Simulation summary

HSE03 gives Zr₃In in P6₃/mmc, #194 a second-order elastic constant C33 of 200.3 GPa, a second-order elastic constant C44 of 47.30 GPa, a νH of 0.295, a longitudinal sound speed in the polycrystalline material of 4.787 km s⁻¹, a transverse acoustic velocity vT in polycrystalline form of 2.581 km s⁻¹ and a θD from elastic constants of 304.1 K.
LDA gives ZnAg5 in P4/mmm a second-order elastic constant C33 of 150.2 GPa, a second-order elastic constant C44 of 70.26 GPa, a νH of 0.380, a longitudinal sound speed in the polycrystalline material of 4.130 km s⁻¹, a transverse acoustic velocity vT in polycrystalline form of 1.818 km s⁻¹ and a θD from elastic constants of 244.5 K.
GGA-PBEsol gives Mg₃Rh₂CuIn₃ in P6̄2m, #189 a second-order elastic constant C33 of 129.8 GPa, a second-order elastic constant C44 of 45.71 GPa, a νH of 0.309, a longitudinal sound speed in the polycrystalline material of 4.599 km s⁻¹, a transverse acoustic velocity vT in polycrystalline form of 2.419 km s⁻¹ and a θD from elastic constants of 311.9 K.
HISS predicts that RbSrRhF₆ in P312, #149 has a second-order elastic constant C33 of 57.15 GPa, a second-order elastic constant C44 of 26.65 GPa, a νH of 0.334, a longitudinal sound speed in the polycrystalline material of 4.374 km s⁻¹, a transverse acoustic velocity vT in polycrystalline form of 2.183 km s⁻¹ and a θD from elastic constants of 282.2 K.
GGA-PBEsol gives BaCaHg₂Al₂ in P3̄m1, #164 a second-order elastic constant C33 of 68.50 GPa, a second-order elastic constant C44 of 24.08 GPa, a νH of 0.222, a longitudinal sound speed in the polycrystalline material of 3.665 km s⁻¹, a transverse acoustic velocity vT in polycrystalline form of 2.191 km s⁻¹ and a θD from elastic constants of 243.6 K.
HSEsol gives BaCa₄Cd in P4/mmm, #123 a second-order elastic constant C33 of 23.81 GPa, a second-order elastic constant C44 of 13.57 GPa, a νH of 0.272, a longitudinal sound speed in the polycrystalline material of 3.339 km s⁻¹, a transverse acoustic velocity vT in polycrystalline form of 1.868 km s⁻¹ and a θD from elastic constants of 180.5 K.
GGA-PBEsol predicts that WIr5Al4 in P4/mmm has a second-order elastic constant C33 of 302.3 GPa, a second-order elastic constant C44 of 166.9 GPa, a νH of 0.284, a longitudinal sound speed in the polycrystalline material of 5.378 km s⁻¹, a transverse acoustic velocity vT in polycrystalline form of 2.955 km s⁻¹ and a θD from elastic constants of 410.6 K.
r²SCAN predicts that BaCaSb in P4/nmm, #129 has a second-order elastic constant C33 of 53.74 GPa, a second-order elastic constant C44 of 3.13 GPa and a νH of 0.351.
GGA-PBEsol predicts that Zr₄In₂BN in P3̄m1, #164 has a second-order elastic constant C33 of 218.9 GPa, a second-order elastic constant C44 of 75.95 GPa, a νH of 0.243, a longitudinal sound speed in the polycrystalline material of 5.587 km s⁻¹, a transverse acoustic velocity vT in polycrystalline form of 3.254 km s⁻¹ and a θD from elastic constants of 409.1 K.
WC predicts that CaMg2P2O8 in P-3 has a second-order elastic constant C33 of 129.1 GPa, a second-order elastic constant C44 of 28.35 GPa, a νH of 0.349, a longitudinal sound speed in the polycrystalline material of 7.027 km s⁻¹, a transverse acoustic velocity vT in polycrystalline form of 3.381 km s⁻¹ and a θD from elastic constants of 475.8 K.
GGA-PBEsol predicts that K2CaCdSb2 in P-4m2 has a second-order elastic constant C33 of 36.23 GPa, a second-order elastic constant C44 of 9.53 GPa, a νH of 0.259, a longitudinal sound speed in the polycrystalline material of 3.218 km s⁻¹, a transverse acoustic velocity vT in polycrystalline form of 1.834 km s⁻¹ and a θD from elastic constants of 188.2 K.
GGA-PBEsol gives Ti₃Pt₄ in I4/mmm, #139 a second-order elastic constant C33 of 317.7 GPa, a second-order elastic constant C44 of 87.71 GPa and a νH of 0.363.
HSE06 gives NbCu₂ in I4/mmm, #139 a second-order elastic constant C33 of 194.6 GPa, a second-order elastic constant C44 of 91.58 GPa, a νH of 0.361, a longitudinal sound speed in the polycrystalline material of 4.928 km s⁻¹, a transverse acoustic velocity vT in polycrystalline form of 2.297 km s⁻¹ and a θD from elastic constants of 320.0 K.
GGA-PBEsol gives rhombohedral BaTiO3 in R3m a second-order elastic constant C33 of 253.2 GPa, a second-order elastic constant C44 of 45.13 GPa, a νH of 0.292, a longitudinal sound speed in the polycrystalline material of 5.780 km s⁻¹, a transverse acoustic velocity vT in polycrystalline form of 3.131 km s⁻¹ and a θD from elastic constants of 445.9 K. In the lab, BaTiO3 (P4mm) shows a Poisson's ratio of 0.3 (ceramic, poled, 5.55 g/cm3), a longitudinal speed of sound of 5.65 km/s (density 5.5 g/cm3) and a transverse speed of sound of 2.9 km/s.
GGA-PBEsol predicts that NiAg4 in I4/m has a second-order elastic constant C33 of 155.8 GPa, a second-order elastic constant C44 of 62.04 GPa, a highest Gamma-point phonon wavenumber of the calculated cell of 193.5 cm-1, a νH of 0.373, a longitudinal sound speed in the polycrystalline material of 4.175 km s⁻¹ and a transverse acoustic velocity vT in polycrystalline form of 1.879 km s⁻¹.
HSE06 gives Hf₂Ti₃Pt in R3̄m, #166 a second-order elastic constant C33 of 239.2 GPa, a second-order elastic constant C44 of 82.53 GPa, a νH of 0.297, a longitudinal sound speed in the polycrystalline material of 4.734 km s⁻¹, a transverse acoustic velocity vT in polycrystalline form of 2.542 km s⁻¹ and a θD from elastic constants of 320.5 K.
BEEF-vdW gives Ca2SeH2 in I4/mmm a second-order elastic constant C33 of 85.24 GPa, a second-order elastic constant C44 of 14.29 GPa, a νH of 0.270, a longitudinal sound speed in the polycrystalline material of 5.017 km s⁻¹, a transverse acoustic velocity vT in polycrystalline form of 2.816 km s⁻¹ and a θD from elastic constants of 359.4 K.
GGA-PBEsol gives PtPdNi₂Si₂ in P4mm, #99 a second-order elastic constant C33 of 385.1 GPa, a second-order elastic constant C44 of 76.11 GPa, an orientationally averaged unscreened plasma frequency of 3.584 eV, an intraband plasma energy for polarisation parallel to the basal plane of 3.748 eV, a ħω_p,c of 3.232 eV and a ⟨ρλ⟩ (orientational average) of 27.15 10⁻¹⁶ Ω m².
GGA-PBEsol predicts that Al₄NPAs₂ in P4̄2m, #111 has a second-order elastic constant C33 of 139.6 GPa, a second-order elastic constant C44 of 62.30 GPa, a νH of 0.278, an empirically predicted hardness HV of 7.434 GPa, a longitudinal sound speed in the polycrystalline material of 6.842 km s⁻¹ and a transverse acoustic velocity vT in polycrystalline form of 3.792 km s⁻¹.
GGA-PBEsol predicts that MgPt₂Zn₂Ga₂ in R3̄m, #166 has a second-order elastic constant C33 of 199.8 GPa, a second-order elastic constant C44 of 24.86 GPa, a νH of 0.358, a longitudinal sound speed in the polycrystalline material of 4.153 km s⁻¹, a transverse acoustic velocity vT in polycrystalline form of 1.954 km s⁻¹ and a θD from elastic constants of 261.5 K.
GGA-PBEsol gives TaPd2Zn in P4/mmm a second-order elastic constant C33 of 247.8 GPa, a second-order elastic constant C44 of 113.0 GPa, an orientationally averaged unscreened plasma frequency of 5.926 eV, an intraband plasma energy for polarisation parallel to the basal plane of 6.000 eV, a ħω_p,c of 5.774 eV and a ⟨ρλ⟩ (orientational average) of 9.472 10⁻¹⁶ Ω m².
r²SCAN predicts that GaP in P4₂/mnm, #136 has a second-order elastic constant C33 of 178.5 GPa, a second-order elastic constant C44 of 44.84 GPa, a νH of 0.278, an empirically predicted hardness HV of 6.399 GPa, a longitudinal sound speed in the polycrystalline material of 5.937 km s⁻¹ and a transverse acoustic velocity vT in polycrystalline form of 3.290 km s⁻¹. Measurements on GaP (F-43m) find a Poisson's ratio of 0.305 (298 K), a longitudinal speed of sound of 6.32 km/s (298 K) and a transverse speed of sound of 3.75 km/s. Measurements on GaP (sphalerite, F-43m) find a Vickers hardness of 940 kgf/mm² (50 g load, square pyramid).
r²SCAN predicts that Bi2O2Se in I4/mmm (at 5 GPa) has a second-order elastic constant C33 of 157.7 GPa, a second-order elastic constant C44 of 24.02 GPa, a νH of 0.333, a longitudinal sound speed in the polycrystalline material of 4.082 km s⁻¹, a transverse acoustic velocity vT in polycrystalline form of 2.043 km s⁻¹ and a θD from elastic constants of 261.8 K. Experiment gives Bi2O2Se (I4/mmm) at ambient pressure a Poisson's ratio of 0.36, a longitudinal speed of sound of 3541 m/s and a transverse speed of sound of 1637 m/s.
GGA-PBEsol gives CaY₂Te₃ in P3̄m1, #164 a second-order elastic constant C33 of 77.96 GPa, a second-order elastic constant C44 of 46.36 GPa, an orientationally averaged unscreened plasma frequency of 3.249 eV, an intraband plasma energy for polarisation parallel to the basal plane of 3.775 eV, a ħω_p,c of 1.784 eV and a ⟨ρλ⟩ (orientational average) of 27.06 10⁻¹⁶ Ω m².
GGA-PBEsol gives YMgPd₆ in P4/mmm, #123 a second-order elastic constant C33 of 184.4 GPa, a second-order elastic constant C44 of 78.34 GPa, a νH of 0.345, a longitudinal sound speed in the polycrystalline material of 4.682 km s⁻¹, a transverse acoustic velocity vT in polycrystalline form of 2.278 km s⁻¹ and a θD from elastic constants of 303.6 K.
rVV10 predicts that W₂Ti₂S₇Se in P3m1, #156 has a second-order elastic constant C33 of 55.35 GPa, a second-order elastic constant C44 of 8.34 GPa and a νH of 0.283.
GGA-PBEsol predicts that Rb4SSe in P4/mmm has a second-order elastic constant C33 of 29.18 GPa, a second-order elastic constant C44 of 6.46 GPa, a νH of 0.302, a longitudinal sound speed in the polycrystalline material of 2.896 km s⁻¹, a transverse acoustic velocity vT in polycrystalline form of 1.542 km s⁻¹ and a θD from elastic constants of 150.3 K.
HISS predicts that BaCuPF in P4/nmm has a second-order elastic constant C33 of 94.31 GPa, a second-order elastic constant C44 of 44.26 GPa, a νH of 0.274, a longitudinal sound speed in the polycrystalline material of 4.586 km s⁻¹, a transverse acoustic velocity vT in polycrystalline form of 2.561 km s⁻¹ and a θD from elastic constants of 316.2 K.
GGA-PBEsol predicts that MgBe3Se4 in P63mc has a second-order elastic constant C33 of 136.3 GPa, a second-order elastic constant C44 of 30.31 GPa, a highest Gamma-point phonon wavenumber of the calculated cell of 531.0 cm-1, an excess enthalpy over a mechanical mixture of P63mc MgSe and P63mc BeSe of 51.49 meV atom⁻¹, a νH of 0.289 and a longitudinal sound speed in the polycrystalline material of 5.340 km s⁻¹.
HSE06 predicts that SrTiPt in P4/nmm, #129 has a second-order elastic constant C33 of 36.20 GPa, a second-order elastic constant C44 of 25.87 GPa, a νH of 0.281, a longitudinal sound speed in the polycrystalline material of 3.271 km s⁻¹, a transverse acoustic velocity vT in polycrystalline form of 1.806 km s⁻¹ and a θD from elastic constants of 204.3 K.
GGA-PBEsol gives FeRu₂Al in R3̄m, #166 a second-order elastic constant C33 of 440.0 GPa, a second-order elastic constant C44 of 110.0 GPa, a highest Gamma-point phonon wavenumber of the calculated cell of 349.6 cm-1, a largest local spin magnetic moment μ_spin of 2.740 Bohr magnetons, a νH of 0.282 and a longitudinal sound speed in the polycrystalline material of 6.617 km s⁻¹.
HSE06 gives Mg₄HgO₅ in I4/m, #87 a second-order elastic constant C33 of 254.5 GPa, a second-order elastic constant C44 of 110.0 GPa, a νH of 0.270, a longitudinal sound speed in the polycrystalline material of 6.689 km s⁻¹, a transverse acoustic velocity vT in polycrystalline form of 3.755 km s⁻¹ and a θD from elastic constants of 569.0 K.